{"compound": "amorphous InGaZnO4 of low density (5.53 g/cm³)", "system": "nearest metal to an H on metal at an O vacancy holding two H (charge 0)", "method": "LAK on r2SCAN geometries", "remark": "such values missed their lab check; a learned potential made the glass; some sites include a lasting rearrangement of the glass", "magnitude of the ⁶⁷Zn quadrupole coupling constant C_Q, averaged over 4 sites where the metal is Zn [MHz]": 21.3, "unsigned ⁶⁷Zn QCC (C_Q), min. over 4 Zn sites [MHz]": 6.3, "maximum magnitude of the ⁶⁷Zn quadrupolar coupling constant C_Q over 4 sites where that atom is Zn [MHz]": 47.2, "standard deviation (1σ) of the magnitude of the ⁶⁷Zn quadrupolar coupling constant C_Q over 4 Zn sites [MHz]": 17.9, "mean absolute ⁷¹Ga NQCC (C_Q) across 6 sites where that atom is Ga [MHz]": 14.3, "⁷¹Ga QCC magnitude (C_Q), min. of 6 sites where the metal is Ga [MHz]": 7.2}
{"compound": "a-In–Ga–Zn–O with cation ratio In:Ga:Zn = 2:1:3", "system": "nearest metal to an H on metal at an O vacancy holding one H (charge -1; with two electrons trapped on metals)", "method": "DFT-r2SCAN", "remark": "such values missed their lab check; a learned potential made the glass; some sites may ionize in a larger cell; some sites include a lasting rearrangement of the glass; most sites are probably less stable than at charge +1", "magnitude of the ⁶⁷Zn quadrupole coupling constant C_Q, averaged over 5 sites where the metal is Zn [MHz]": 27.4, "unsigned ⁶⁷Zn QCC (C_Q), min. over 5 Zn sites [MHz]": 22.7, "maximum magnitude of the ⁶⁷Zn quadrupolar coupling constant C_Q over 5 sites where that atom is Zn [MHz]": 37.9, "standard deviation (1σ) of the magnitude of the ⁶⁷Zn quadrupolar coupling constant C_Q over 5 Zn sites [MHz]": 6.1}
{"compound": "a-In–Ga–Zn–O with cation ratio In:Ga:Zn = 2:1:2", "system": "metal atom (of those within 4 Å) whose 1s level changes most at an O vacancy (charge +2)", "method": "LAK on r2SCAN geometries", "remark": "such values missed their lab check; a learned potential made the glass; some sites include a lasting rearrangement of the glass", "magnitude of the ⁶⁷Zn quadrupole coupling constant C_Q, averaged over 5 sites where the metal is Zn [MHz]": 20.9, "unsigned ⁶⁷Zn QCC (C_Q), min. over 5 Zn sites [MHz]": 17.9, "maximum magnitude of the ⁶⁷Zn quadrupolar coupling constant C_Q over 5 sites where that atom is Zn [MHz]": 26.6, "standard deviation (1σ) of the magnitude of the ⁶⁷Zn quadrupolar coupling constant C_Q over 5 Zn sites [MHz]": 3.4}
{"compound": "a-In-Zn-O (cation ratio In:Zn = 1:2)", "system": "nearest metal to an H on metal at interstitial H (charge -1)", "method": "HSE06 on r2SCAN geometries", "remark": "such values missed their lab check; a learned potential made the glass; some sites may ionize in a larger cell; some sites aren't minima in HSE06; some sites include a lasting rearrangement of the glass; most sites probably have a lower form", "magnitude of the ⁶⁷Zn quadrupole coupling constant C_Q, averaged over 7 sites where the metal is Zn [MHz]": 21.2, "unsigned ⁶⁷Zn QCC (C_Q), min. over 7 Zn sites [MHz]": 16.5, "maximum magnitude of the ⁶⁷Zn quadrupolar coupling constant C_Q over 7 sites where that atom is Zn [MHz]": 29.1, "standard deviation (1σ) of the magnitude of the ⁶⁷Zn quadrupolar coupling constant C_Q over 7 Zn sites [MHz]": 4.3}
{"compound": "a-In-Zn-O (cation ratio In:Zn = 1:5)", "system": "nearest metal to an H on metal at an O vacancy holding one H (charge +1)", "method": "HSE06 on r2SCAN geometries", "remark": "such values missed their lab check; a learned potential made the glass; some sites include a lasting rearrangement of the glass", "magnitude of the ⁶⁷Zn quadrupole coupling constant C_Q, averaged over 5 sites where the metal is Zn [MHz]": 15.7, "unsigned ⁶⁷Zn QCC (C_Q), min. over 5 Zn sites [MHz]": 10.9, "maximum magnitude of the ⁶⁷Zn quadrupolar coupling constant C_Q over 5 sites where that atom is Zn [MHz]": 19.7, "standard deviation (1σ) of the magnitude of the ⁶⁷Zn quadrupolar coupling constant C_Q over 5 Zn sites [MHz]": 3.4}
{"compound": "a-Ga-Zn-O (cation ratio Ga:Zn = 1:2)", "system": "metal with a share of the trapped electrons at an O vacancy (charge 0)", "method": "HSE06 on r2SCAN geometries", "remark": "such values missed their lab check; a learned potential made the glass", "magnitude of the ⁶⁷Zn quadrupole coupling constant C_Q, averaged over 4 sites where the metal is Zn [MHz]": 20.0, "unsigned ⁶⁷Zn QCC (C_Q), min. over 4 Zn sites [MHz]": 9.1, "maximum magnitude of the ⁶⁷Zn quadrupolar coupling constant C_Q over 4 sites where that atom is Zn [MHz]": 38.3, "standard deviation (1σ) of the magnitude of the ⁶⁷Zn quadrupolar coupling constant C_Q over 4 Zn sites [MHz]": 13.7}
{"compound": "a-In-Zn-O (cation ratio In:Zn = 1:3)", "system": "nearest metal to an H on metal at interstitial H (charge -1)", "method": "LAK on r2SCAN geometries", "remark": "such values missed their lab check; a learned potential made the glass; some sites include a lasting rearrangement of the glass; most sites probably have a lower form", "magnitude of the ⁶⁷Zn quadrupole coupling constant C_Q, averaged over 15 sites where the metal is Zn [MHz]": 16.0, "unsigned ⁶⁷Zn QCC (C_Q), min. over 15 Zn sites [MHz]": 7.7, "maximum magnitude of the ⁶⁷Zn quadrupolar coupling constant C_Q over 15 sites where that atom is Zn [MHz]": 23.2, "standard deviation (1σ) of the magnitude of the ⁶⁷Zn quadrupolar coupling constant C_Q over 15 Zn sites [MHz]": 3.9, "size of the quadrupole coupling C_Q of ⁶⁷Zn (mean over the 10 sites where it's bonded to 3 O and 1 H) [MHz]": 15.4, "size of the quadrupole coupling C_Q of ⁶⁷Zn (mean over the 4 sites where it's bonded to 4 O and 1 H) [MHz]": 17.8}
{"compound": "a-In–Ga–Zn–O with cation ratio In:Ga:Zn = 1:1:4", "system": "nearest metal to an H on metal at an O vacancy holding one H (charge -1; with two electrons trapped on metals)", "method": "LAK on r2SCAN geometries", "remark": "such values missed their lab check; a learned potential made the glass; most sites may ionize in a larger cell; some sites include a lasting rearrangement of the glass; most sites are probably less stable than at charge +1", "magnitude of the ⁶⁷Zn quadrupole coupling constant C_Q, averaged over 8 sites where the metal is Zn [MHz]": 17.6, "unsigned ⁶⁷Zn QCC (C_Q), min. over 8 Zn sites [MHz]": 6.9, "maximum magnitude of the ⁶⁷Zn quadrupolar coupling constant C_Q over 8 sites where that atom is Zn [MHz]": 33.3, "standard deviation (1σ) of the magnitude of the ⁶⁷Zn quadrupolar coupling constant C_Q over 8 Zn sites [MHz]": 8.2, "mean absolute ⁷¹Ga NQCC (C_Q) across 4 sites where that atom is Ga [MHz]": 15.7, "⁷¹Ga QCC magnitude (C_Q), min. of 4 sites where the metal is Ga [MHz]": 12.7}